Simulation summary

Hf₃Mn₂S₈ [No. 12]
functional: r2SCAN
E_above_hull: 40 meV atom⁻¹
energy of cohesion: 5.34 eV atom⁻¹
theoretical density: 5.37 g/cm3
formation energy E_f calculated with spin–orbit coupling (SOC): -1.552 eV atom⁻¹

Bi₃HfNbO₉ [No. 4]
functional: r2SCAN
Nb quadrupolar coupling constant C_Q (absolute value): 54.6 MHz
position of the highest-frequency peak in the niobium NQR spectrum: 9.03 MHz

Al₂Cd₃O₁₂Si₃ [No. 230]
functional: r2SCAN
NN Si–O separation: 1.65 angstrom
NN Al–O separation: 1.91 angstrom
NN Cd–O separation: 2.32 angstrom

Bi₄O₇Pd [No. 12]
functional: r2SCAN
pressure derivative of the band gap: -10.1 meV/GPa
calculated derivative of the band gap with respect to ln V: 1.08 eV
calculated direct-gap volume deformation potential a_V: 0.17 eV
bulk modulus (K): 107 GPa

AuCa₂ClO₂ [No. 166]
functional: r2SCAN
m_n* parallel to the (001) plane: 0.44 m_e
effective electron mass in the c direction: 15 m_e

SrLa2InN [P4/mmm]
functional: r2SCAN+rVV10
NN La–N separation: 2.56 angstrom
NN Sr–N separation: 2.61 angstrom
NN Sr–In separation: 3.62 angstrom

Ir₂Si [No. 225]
functional: r2SCAN
450 nm reflectance: 38 %
550 nm reflectance: 74 %
633 nm reflectance: 75 %
650 nm reflectance: 79 %

BiSn₄Te₇ [No. 164]
functional: r2SCAN+rVV10
L*: 79
CIELAB red-green coordinate a*: 1
CIELAB b*: -3
CIELAB chroma: 3

C₆H₁₂O₂ [No. 2]
functional: r2SCAN+rVV10
m_e*: 6.70 m_e

AlNi₄Sc₅ [No. 123]
functional: r2SCAN
electronic DOS at the Fermi energy: 0.63 per eV per atom

AgCu₄Yb [No. 216]
functional: r2SCAN
small-sphere absorption in water over the 400–700 nm range: 23 μm²/μm³
small-sphere absorption in water over the 700–1350 nm range: 4.4 μm²/μm³

(H₃O)₂SiF₆·2H₂O [No. 14]
functional: r2SCAN+rVV10
elastic constant C46: -1.2 GPa

Cl₂H₄MgS₂ [No. 12]
functional: r2SCAN+rVV10
m_e*: 0.40 m_e

Ag₃AuLa₂Zn₄ [No. 115]
functional: r2SCAN
occupation n_5d per La atom: 2.5
normalized first moment of the occupied La 5d projected density of states about E_F: -2.08 eV
occupation n_4f per La atom: 0.2
normalized first moment of the occupied La 4f projected density of states about E_F: -1.59 eV
occupation n_4d per Ag atom: 9.8
normalized first moment of the occupied Ag 4d projected density of states about E_F: -5.26 eV

Ir₉Nb₂V [No. 123]
functional: r2SCAN
L*: 84
CIELAB red-green coordinate a*: 1
CIELAB b*: 0.00
CIELAB chroma: 1

CePd₂Sn₂ [No. 11]
functional: r2SCAN
NN Pd–Sn separation: 2.60 angstrom
NN Ce–Pd separation: 3.27 angstrom

AuTi₂Zn [No. 123]
functional: r2SCAN
d(log moment)/d(log volume): 0.87
bulk modulus (K): 134 GPa

Au₃Ba₂Sr [No. 164]
functional: r2SCAN
L*: 71
CIELAB red-green coordinate a*: -7
CIELAB b*: 35
CIELAB chroma: 36

SrLaPd [C2/m]
functional: r2SCAN
calculated electronic band gap: 0.00 eV

Cs₃CuRb₂Sb₂ [No. 166], 121Sb Mössbauer spectrum
functional: r2SCAN+rVV10
isomeric shift of Sb referred to InSb: 1.00 mm/s
antimony nuclear quadrupole coupling e²Qq: 0.27 mm/s
main component V_zz of the EFG tensor at Sb: -0.61 ×10²¹ V/m²
Sb-site field-gradient asymmetry parameter: 0.00

Bi₄In₅Sn₂ [No. 10]
functional: r2SCAN+rVV10
small-sphere absorption in water over the 400–700 nm range: 9.6 μm²/μm³
small-sphere absorption in water over the 700–1350 nm range: 2.4 μm²/μm³

Ba₂IrO₆Sc [No. 225]
functional: r2SCAN
electronic DOS at the Fermi energy: 0.28 per eV per atom

Na3Mg2RhO6 [C2/m]
functional: r2SCAN
magnetic moment: 0.00 μB per atom

SrLaRh2N2 [P-4m2]
functional: r2SCAN
450 nm reflectance: 49 %
550 nm reflectance: 49 %
633 nm reflectance: 46 %
650 nm reflectance: 48 %

Ba₃Ga₂N₄ [No. 15]
functional: r2SCAN shifted to the HSE06 gap
RI at 589 nm (34° from the c axis): 2.63
refractive index n along [010] at λ = 589 nm: 2.72
index of refraction at 31° to the a-axis for a wavelength of 589 nm: 2.77

KTi2Cl6 [C2/m]
functional: r2SCAN+U+rVV10
average net Bader charge per K atom: 0.88 e
average net Bader charge per Ti atom: 1.76 e
average net Bader charge per Cl atom: -0.73 e

CRhTi₃ [No. 63]
functional: r2SCAN
small-sphere absorption in water over the 400–700 nm range: 13 μm²/μm³
small-sphere absorption in water over the 700–1350 nm range: 4.4 μm²/μm³

O₁₂Re₂Tm₅ [No. 12]
functional: r2SCAN
remark: 4f levels left out; 4f moments left out
pressure derivative of the band gap: -3.9 meV/GPa
calculated derivative of the band gap with respect to ln V: 0.75 eV
calculated direct-gap volume deformation potential a_V: 0.72 eV
d(log moment)/d(log volume): 0.28
bulk modulus (K): 191 GPa

Y2Ir4InSi3 [P-4m2]
functional: r2SCAN
mean atomic volume: 17.5 Å^3/atom

AgBa₂Co₃F₁₂ [No. 12]
functional: r2SCAN+U
elastic constant C11: 72.4 GPa
elastic constant C12: 50.2 GPa
elastic constant C13: 26.7 GPa
elastic constant C22: 118 GPa
elastic constant C23: 31.1 GPa
elastic constant C33: 91.0 GPa

C₂₄H₂₀N₂O₆ [No. 2]
functional: r2SCAN+rVV10
occupation n_2p per N atom: 3.6
normalized first moment of the occupied N 2p projected density of states about the VBM: -4.49 eV

Na₅O₁₀P₃ [No. 15]
functional: r2SCAN
elastic constant C11: 77.1 GPa
elastic constant C12: 37.8 GPa
elastic constant C13: 30.7 GPa
elastic constant C22: 76.7 GPa
elastic constant C23: 22.2 GPa
elastic constant C33: 109 GPa